crystal & space group & system & functional & remark & result \\
\hline
tetragonal Zn$_2$SiO$_4$ & I-42d & neutral zinc-site vacancy ($\mathrm{V_{Zn}}$), 28-atom supercell & PBE & - & net spin magnetic moment per cell 2 μB; maximum site-projected spin moment 0.208 μB \\
trigonal WMoSe$_4$ & P-3m1 & substitutional niobium impurity at the tungsten site ($\mathrm{Nb_{W}}$), x_Nb = 16.7% & PBE+D3(BJ) & doubtful & net spin magnetic moment per cell 0.485 μB; maximum site-projected spin moment 0.083 μB \\
rhombohedral MnO & R-3m & substitutional chlorine impurity at the oxygen site ($\mathrm{Cl_{O}}$), 1/14 substitution & r2SCAN & doubtful & net spin magnetic moment per cell 0.000 μB; maximum site-projected spin moment 4.440 μB \\
galaxite (MnAl$_2$O$_4$) & - & neutral manganese-site vacancy ($\mathrm{V_{Mn}}$), 28-atom supercell & LDA+U & - & net spin magnetic moment per cell 4.941 μB; maximum site-projected spin moment 4.329 μB \\
CsPbI3 & I4/mcm & S substituting for I (4-fold site), 16.7% S & PBE & doubtful & net spin magnetic moment per cell 0.184 μB; maximum site-projected spin moment 0.056 μB \\
tetragonal InGa$_2$P$_3$ & I-4m2 & neutral indium-site vacancy ($\mathrm{V_{In}}$), 30-atom supercell & PBEsol & - & net spin magnetic moment per cell 1.06 μB; maximum site-projected spin moment 0.082 μB \\
rhombohedral ScGaZnO$_4$ & R3m & substitutional cadmium impurity at the scandium site ($\mathrm{Cd_{Sc}}$), 1/4 substitution & PBEsol & - & net spin magnetic moment per cell 0.998 μB; maximum site-projected spin moment 0.120 μB \\
cubic Li$_3$Sb & Fm-3m & neutral lithium-site vacancy ($\mathrm{V_{Li}}$) (next to 8 Li), 32-atom supercell & LDA & doubtful & net spin magnetic moment per cell 0.001 μB; maximum site-projected spin moment 0.000 μB \\
orthorhombic Pb$_2$ZrTiO$_6$ & Pmm2 & substitutional antimony impurity at the lead site ($\mathrm{Sb_{Pb}}$), 1/8 substitution & r2SCAN & - & net spin magnetic moment per cell 1 μB; maximum site-projected spin moment 0.162 μB \\
2H-SiC & P63mc & neutral Si vacancy, 36-atom cell & PBEsol+D3(BJ) & doubtful & net spin magnetic moment per cell 0.222 μB; maximum site-projected spin moment 0.401 μB \\
cubic CaF$_2$ & - & substitutional lanthanum impurity at the calcium site ($\mathrm{La_{Ca}}$), 1/8 substitution & PBEsol & - & net spin magnetic moment per cell 0.926 μB; maximum site-projected spin moment 0.192 μB \\
monoclinic MgSnO$_2$ & Pm & substitutional gallium impurity at the magnesium site ($\mathrm{Ga_{Mg}}$) (site 2 of 3), 1/6 substitution & r²SCAN+D3(BJ) & doubtful & net spin magnetic moment per cell 0.162 μB; maximum site-projected spin moment 0.011 μB \\
Si3GeO8 & Cmmm & neutral Si vacancy (site 1 of 2), 24-atom cell & r2SCAN & - & net spin magnetic moment per cell 3.969 μB; maximum site-projected spin moment 0.494 μB \\
triclinic Mg$_4$SnGeSi$_2$N$_8$ & P1 & neutral antisite magnesium on the silicon sublattice ($\mathrm{Mg_{Si}}$) (site 2 of 2), 32-atom supercell & PBEsol & - & net spin magnetic moment per cell 2 μB; maximum site-projected spin moment 0.258 μB \\
YSc4N5 & R-3m & C substituting for N (site 2 of 3), 1 in 15 & PBE & doubtful & net spin magnetic moment per cell 0.126 μB; maximum site-projected spin moment 0.058 μB \\
trigonal BaEuSi$_4$ & P-3m1 & neutral barium-site vacancy ($\mathrm{V_{Ba}}$), 24-atom supercell & r2SCAN & doubtful & net spin magnetic moment per cell 27.89 μB \\